DFT results

Crystal, Symmetry, Case, Functional, Lowest optical-branch frequency at the BZ center (negative for an imaginary mode) [cm⁻¹]
Ge7C, "Pm, No. 6", -, DFT (LDA), 53.70
Hg2PtCu3, "P-3m1, No. 164", -, HSEsol+SOC, 57.45
CuNbO3, "C2/m, No. 12", ε_biax = -2% in the (001) plane, DFT-PBEsol, 37.68
Pt2Si, "I4/mmm, No. 139", -, HSE12, 143.2
In4AlGaAs4Sb2, P1, -, DFT-r2SCAN, 43.49
Zr5TiSn2, "I4/mmm, No. 139", [001]–[110] shear strain: +3%, DFT-HSE06, 14.99
1T-SiTe2, "P-3m1, No. 164", [11-20] axis strained uniaxially by -1%, rVV10, 76.71
elpasolite Cs2NaInF6, -, -, revPBE0, 64.91
Ta6MoW3, "Amm2, No. 38", -, DFT-PBEsol, 79.01
ZrW2Mo2C5, "P3m1, No. 156", -, MACE-MPA-0 (machine-learned potential), 64.90
In5PAs4, "I-4m2, No. 119", "+2.4% biaxial strain parallel to (001), zero out-of-plane strain", DFT-PBEsol, 43.71
HfTiRu2, "Fm-3m, No. 225", ε_biax = +2.4% in the (001) plane, SevenNet-0 (machine-learned potential), 72.66
Cu2HfAs2, P-3m1, -, HSE12s, 92.53
Si5C, "P3m1, No. 156", -, GFN1-xTB (tight binding), 95.02
Sc3CoAl3Ge2, "P-62m, No. 189", ε_biax = +1.5% in the (10-10) plane, DFT-PBEsol, 163.9
HgZn4Te5, "R3m, No. 160", -, DFT-HSE06, 23.26
chalcopyrite AgGaS2, -, [001] axis strained uniaxially by -0.75%, PET-MAD-S 1.6 (machine-learned potential), 39.56
SnCdSeTe, "Pm, No. 6", using the SnGeSeTe cell parameters, DFT-PBEsol, 30.27
SnCl3, C2/m, -, r2SCAN+D3(BJ), 29.72
L12 Pt3Cd, -, ε_biax = -1.6% in the (001) plane, DFT-HSE06, 112.6
Ti2Pd3, "C2/m, No. 12", -, DFT-r2SCAN, 117.5
CdRhNiPb, "F-43m, No. 216", -, DFT-HSE06, 87.11
rock-salt MgSe, -, [111] axis strained uniaxially by -3%, DFT-HSE06, 190.9
Sr2ScNbO6, C2/m, -, MACE-MPA-0 (machine-learned potential), 62.95